Simulation summary

LiFe₂IO₆ in R3, no. 146, in the LiNi₂IO₆ lattice | r2SCAN | net moment 0.0 μB per atom
2H-niobium disulfide in P6₃/mmc, no. 194, +3% uniaxial strain parallel to [11-20] | rVV10 | lowest optical phonon at the zone centre (negative if imaginary) 32.31 cm⁻¹
Ba₂PtO₄ in Cmmm, no. 65 | evGW0@r2SCAN | calculated smallest direct gap 2.758 eV
BaSnWO6 in P312 | r2SCAN+D3(BJ)-ATM | lowest optical phonon at the zone centre (negative if imaginary) 80.84 cm⁻¹ | mean electronic relative permittivity 3.791 | long-wavelength refractive index (mean over directions) 1.947 | birefringence (extraordinary less ordinary index) -0.240
TaRhNi₄ in F-43m, no. 216 | r2SCAN | energy of formation -0.3 eV per atom
Sn₂Mg₂S₃Se in Pmm2, no. 25 | PET-MAD-S 1.6 (machine-learned potential) | lowest optical phonon at the zone centre (negative if imaginary) -84.71 cm⁻¹
Y2ZnSb4 in P-4m2 | optPBE-vdW | energy of formation -0.7 eV per atom
TiNbCu₄Al₂ in Pmm2, no. 25 | SevenNet-l3i5 (machine-learned potential) (remark: without LO-TO splitting) | top optical phonon 328 cm⁻¹